Calculated properties

We ran r2SCAN+rVV10//rev-vdW-DF2 on N₂(ads) on Mo(110) (remark: the same calculation in rev-vdW-DF2 missed its lab check on binding energies) and found that its harmonic Gibbs free energy of adsorption at 10 Pa and 200 °C is -0.64 eV, its harmonic Gibbs free energy of adsorption at 10 Pa and 300 °C is -0.39 eV and its harmonic Gibbs free energy of adsorption at 10 Pa and 400 °C is -0.15 eV.
We ran BEEF-vdW on rev-vdW-DF2 geometries on an ordered monolayer of the carboxylic acid C3H6O2 (R-COOH → RCOO* + H*, R = ethyl, H* on a surface anion) on pristine (101) face of TiO₂ in the anatase structure (Γ = 3.45 molecules nm⁻², 2/cell) (remark: not checked against measurements) and found that its energy change per molecule on reaction of the gas with the uncoated surface (negative if energy is released) is -1.02 eV.
When interstitial Ge in zinc-blende SiGe (F-43m) (an ordered alloy, net spin 1 μB at charge +1 and 0 μB at charge 0, in a metastable form at charge +1) is calculated with DD-r2SCAN (remark: one charge is never the lowest (negative U); the same atoms are lower as another defect; such values missed their lab check), the structural relaxation energy of the q = +1 state from the atomic positions of the q = 0 state is 0.31 eV and the structural relaxation energy of the q = 0 state from the atomic positions of the q = +1 state is 0.41 eV.
We ran vdW-DF2 on Hf(NEtMe)4 adsorbed on bare Ir(111) (molecularly adsorbed at 0.63 per nm²) (remark: the same calculation in r2SCAN+rVV10 missed its lab check) and found that its adsorption energy, defined as E(adsorbate/surface) − E(surface) − E(free adsorbate) is -1.74 eV.
When the dissociation of TaI₂* into TaI* and I* on N-terminated ε-TaN(101̄1) is calculated with harmonic transition-state theory on RPBE//rev-vdW-DF2, the log10(kf/s⁻¹) at 200 °C is 12.8, the log10(kf/s⁻¹) at 300 °C is 12.8, the log10(kf/s⁻¹) at 400 °C is 12.7 and the log10 of the reverse rate constant in s⁻¹ at 300 °C, per site at unit coverages is 8.5.
We ran r2SCAN on rescaled PBEsol geometries on a freestanding 0.9 nm thick membrane with (111) surface orientation, made of cubic platinum (Fm3̄m) (conduction along [101̄] at 300 K, 4 atomic planes thick) (remark: not checked against measurements) and found that its ballistic conductance per unit width for a Fermi level shift of -0.2 eV is 21.1 G₀/nm, its ballistic conductance per unit width for a Fermi level shift of -0.1 eV is 21.0 G₀/nm, its ballistic conductance per unit width for a Fermi level shift of +0.1 eV is 17.8 G₀/nm and its ballistic conductance per unit width for a Fermi level shift of +0.2 eV is 16.9 G₀/nm.
When one impact of a neutral 25 eV Ar atom on initially bare Cu(111), after adding 9.1 Cl per nm² (incident along the normal, aimed at a point 0.1 Å from the middle of the widest gap between the top atoms, on a line that passes 0.09 Å from Cu 0.5 Å below the top and 1.39 Å from Cu 2.5 Å below the top, slab at 0 K, depths below the host's highest atom, negative above it) is calculated with r2SCAN molecular dynamics (remark: one trajectory, not a mean), the distance from the impinging particle to its closest neighbor after 1.2 fs of simulation time is 3.73 Å, the distance from the impinging particle to its closest neighbor after 7.1 fs of simulation time is 3.34 Å, the distance from the impinging particle to its closest neighbor after 13 fs of simulation time is 2.69 Å, the distance from the impinging particle to its closest neighbor after 19 fs of simulation time is 2.04 Å, the distance from the impinging particle to its closest neighbor after 25.5 fs of simulation time is 1.45 Å and the distance from the impinging particle to its closest neighbor after 28.3 fs of simulation time is 1.38 Å.
When substitutional Mo at a top-layer Al site of the Al/Co-terminated CoAl(110) surface is calculated with rev-vdW-DF2, the height of Mo relative to the top atomic plane of the clean surface is -0.07 Å, the displacement Δr of Mo from its nominal lattice site is 0.07 Å, the distance from the molybdenum atom to its nearest cobalt neighbor is 2.43 Å, the distance from the molybdenum atom to its nearest aluminum neighbor is 2.86 Å, the q_Bader(Mo) is 0.35 e and the largest host-lattice atomic displacement u_max is 0.09 Å.
When a periodically repeated stack of (001)-oriented TiO₂ and SiO₂ layers on a common anatase lattice ((m, n) = (2, 2) cation layers, stress σ = 0, space group P21/m) is calculated with r2SCAN+rVV10 (remark: not checked against measurements), the ECN of Ti is 5.7, the largest Ti displacement magnitude u_max from ideal positions is 0.28 Å and the largest O displacement magnitude u_max from ideal positions is 0.52 Å.
When BaPtSi (P213) (r2SCAN structure) is calculated with LAK + Boltzmann transport with a constant relaxation time (remark: the same calculation in r2SCAN missed its lab check on Hall coefficients for a constant mean free path), the initial slope dρ_H/dB of the ordinary Hall resistivity at 295 K (negative if electron-like) is 12.7 ×10⁻¹⁰ m³/C.
When the aqueous oxidation of the Si-Si bond of SiF-Si at a corner of a ten-atom cage cut from silicon and capped with H, as on a (111) face (a cluster model of silicon) by H2O2 (explicit solvation by 3 extra waters, 1 molar etchant, oxidation in more than one elementary step) is calculated with ωB97M-V/C-PCM//B3LYP-D4 (remark: this method missed its lab check), the overall free-energy barrier ΔG‡ (25 °C, largest climb from the reactants or any earlier minimum) is 96.6 kJ/mol and the common logarithm of the transition-state theory (TST) rate per bond per second in 1 molar etchant at 25 °C is -4.1.
We ran DFT (LDA) on wurtzite AlN alloyed with Yb at 25% of the cation sites (stress-free, Al₃₆Yb₁₂N₄₈ SQS supercell, one configuration, monodomain) (remark: the same calculation in r2SCAN+rVV10 missed its lab check) and found that its piezoelectric tensor component d33 is 15.3 pm/V, its piezoelectric tensor component d31 is -6.2 pm/V, its piezoelectric tensor component d15 is -4.0 pm/V and its effective piezoelectric coefficient d33,f of a clamped film along c is 8.81 pm/V.
We ran r2SCAN+rVV10 on an O atom (in ClMoO2; bonded to Mo) of the adsorbed product of the step O-H* + MoO2Cl2 → O-MoO2Cl* + HCl on hydroxylated m-HfO₂(001) at a bridging OH coverage of 7.6 nm⁻² (adsorbed at a surface density of 0.95 × 10¹⁴ per cm²) (remark: the product may have lower forms) and found that its O–Mo bond length is 1.69 Å and its perpendicular height above the outermost heavy atom of the adsorbate-free substrate is 2.4 Å.
When the reactant complex of the gas-phase oxidative addition Ru(tmm)(CO)2 + SiH2Cl2 → RuH(SiHCl2)(tmm)(CO)2 (singlet; tmm: trimethylenemethane) is calculated with PBE0-D3(BJ)//ωB97X-D3(BJ) (remark: not checked against measurements), the H_rel (298 K, separated reactants as zero) is -64.1 kJ/mol.
We ran HSE06 (partly with r2SCAN force constants) + T-matrix and Boltzmann transport on substitutional ruthenium on the gallium site in wurtzite gallium nitride (+1 charge state, 1 × 10²⁰ defects per cm³, excluding phonon scattering by free carriers) (remark: the same calculation in r2SCAN missed its lab check on dopants that give free carriers; from a small supercell, whose images affect the defect strongly) and found that its mode-averaged phonon scattering rate at 1 THz due solely to defect-induced mass disorder is 0.0091 ns⁻¹, its mode-averaged phonon scattering rate at 1.5 THz due solely to defect-induced mass disorder is 0.050 ns⁻¹, its mode-averaged phonon scattering rate at 2 THz due solely to defect-induced mass disorder is 0.18 ns⁻¹, its mode-averaged phonon scattering rate at 3 THz due solely to defect-induced mass disorder is 1.4 ns⁻¹, its mode-averaged phonon scattering rate at 4 THz due solely to defect-induced mass disorder is 12 ns⁻¹ and its mode-averaged phonon scattering rate at 6 THz due solely to defect-induced mass disorder is 14 ns⁻¹.
When a surface O atom (bonded to 2 H and Zn; donating 2 H bonds to O; level with the surface's top heavy atom; one of 4 alike) of hydroxylated wurtzite ZnO(10-10), with 3.0 terminal OH, 3.0 bridging OH and 3.0 H2O per nm² is calculated with r2SCAN on r2SCAN+rVV10 geometries, the net Bader charge of the oxygen atom in the ground state is -1.35 e and the O Bader charge (core-hole state, incl. hole charge) is -0.85 e.